Calculated properties

Crystal	Symmetry	System	Functional	Result
BaYCu2Si2	P-3m1	-	r2SCAN	density 5.250 g/cm³; mean distance to the nearest neighbour 2.709 Å; lattice constant a 4.267 Å; lattice constant c 8.214 Å; mean distance from the Si site to its 3 nearest neighbours 2.465 Å
HfCrRuAl	F-43m, cubic	+0.8% biaxial strain in the (111) plane	HSE06	magnetic moment 0.75 μB per atom
half-Heusler ScNiSb	-	-	PBEsol	volume 18.3 Å³ per atom
Au4Si3Sb	I4/mmm, tetragonal	-	PET-OMat-S (machine-learned potential)	shear modulus (Hill average) 11.75 GPa; Young's modulus (Hill average) 33.73 GPa; elastic constant C11 148.4 GPa; elastic constant C12 46.68 GPa; elastic constant C13 54.26 GPa; elastic constant C33 169.3 GPa
Cd2Mn2SeTe3	P3m1	-	MACE-MPA-0 (machine-learned potential)	lowest optical phonon at the zone centre (negative if imaginary) 22.96 cm⁻¹
CrRu6Sn	P4/mmm, tetragonal	-	PBEsol	density of states within about 0.2 eV of the Fermi level 1.294 states/eV per atom
GaAl4BP6	P3m1, trigonal	-	HSE06	volume 19.0 Å³ per atom
Cs2HfBr5I	I4mm, tetragonal	+1% biaxial strain in the (110) plane	HSE06	volume 40.5 Å³ per atom